CsRbZnH4 (Cmcm) / PBEsol / bulk modulus B: 17 GPa
SnP₂ (Pa3̄, no. 205) / SevenNet-0 (machine-learned potential) / bulk modulus B: 53 GPa
BaAuZn₂Si (I4mm, no. 107) / r2SCAN / bulk modulus B: 70 GPa
Sc₄Po₃Te (Pm3̄m, no. 221) / HSE06 / bulk modulus B: 63 GPa
Ca₂Al₂Te₅ (P3̄m1, no. 164) / r2SCAN+D3(BJ) / bulk modulus B: 28 GPa
TiWCo9Cu (R3m) / SevenNet-0 (machine-learned potential) / bulk modulus B: 204 GPa
Mn3Fe2IrSi6 (C2/m) / r2SCAN (remark: doubtful) / bulk modulus B: 268 GPa
BaMgAl3 (I-4m2) / HISS / bulk modulus B: 49 GPa
Y2ZrO3 (P-3m1) / MACE-MPA-0 (machine-learned potential) / bulk modulus B: 152 GPa
Ti₄InGeN₂ (P6̄m2, no. 187) / PET-MAD-S 1.6 (machine-learned potential) / bulk modulus B: 144 GPa
Zr₂SnSe₆ (P3̄1m, no. 162) / optB88-vdW / bulk modulus B: 35 GPa
SrMnGa (P4/nmm, no. 129) / SevenNet-0 (machine-learned potential) / bulk modulus B: 31 GPa
TaRh₅ (Cmmm, no. 65) / MACE-MPA-0 (machine-learned potential) / bulk modulus B: 272 GPa
MgAl₂HfO₆ (R3, no. 146) / MACE-MPA-0 (machine-learned potential) / bulk modulus B: 168 GPa
fergusonite LuNbO4 (C2/c), on the lattice of DyNbO4 / r2SCAN / bulk modulus B: 133 GPa
CdHgZn₂S₄ (Ama2, no. 40) / PET-OMat-S (machine-learned potential) / bulk modulus B: 59 GPa
Co6Al2BC (R-3m) / PET-OMat-S (machine-learned potential) / bulk modulus B: 212 GPa
Nb₂V₂CN₃ (Cmmm, no. 65) / MACE-MPA-0 (machine-learned potential) / bulk modulus B: 293 GPa
CsHgSbCl₆ (P312, no. 149) / PBEsol / bulk modulus B: 14 GPa
ordered Ta₀.₅Nb₀.₅Sn₂ (I422, no. 97) / HSE06 / bulk modulus B: 112 GPa
C₄H₇I₂NTe₂ (Cc, no. 9) / r2SCAN / bulk modulus B: 8 GPa
PdSe₆Br₂ (P1̄, no. 2) / r2SCAN+rVV10 / bulk modulus B: 21 GPa
Pt₅Li (P4/mmm, no. 123) / HSE06 / bulk modulus B: 136 GPa
HfTi5Ga2O2 (Amm2) / PBEsol / bulk modulus B: 164 GPa